compound	symmetry	case	theory	result
PtSn2TaSe8	P3m1	point defect Ga_Sn (site 2 of 2), 12.5% Ga	MS1	density of states within about 0.4 eV of the Fermi level 0.289 states/eV per atom
MgMnAu2	P4/mmm	Zn substituting for Mn, 1 in 8	r2SCAN	density of states within about 0.4 eV of the Fermi level 0.332 states/eV per atom; spin polarisation near the Fermi level -18.85 %; net spin moment of the cell 30.82 μB; largest spin moment on one atom 4.311 μB
W2NbTaSe8	P3m1	neutral point defect Va_Se (site 2 of 8), 36-atom cell	rev-vdW-DF2	density of states within about 0.4 eV of the Fermi level 0.408 states/eV per atom
Nb2Sr3O7	I4/mmm	point defect Ta_Nb, 1 in 4	HSE06	density of states within about 0.4 eV of the Fermi level 0.196 states/eV per atom
Zn2Pd8As	Immm	neutral point defect Zn_Pd (next to 8 Pd and 4 Zn), 33-atom cell	HSE12	density of states within about 0.4 eV of the Fermi level 0.240 states/eV per atom
In3AgPt2Y3	P31m	neutral point defect Va_In, 27-atom cell	HSE06	density of states within about 0.4 eV of the Fermi level 0.444 states/eV per atom
Ag3PdBa4	Pmm2	point defect In_Pd, 1 in 4	PBEsol	density of states within about 0.4 eV of the Fermi level 0.718 states/eV per atom
GaTi4S8	F-43m	point defect Br_S (3-fold site), 12.5% Br	PBEsol	density of states within about 0.4 eV of the Fermi level 0.639 states/eV per atom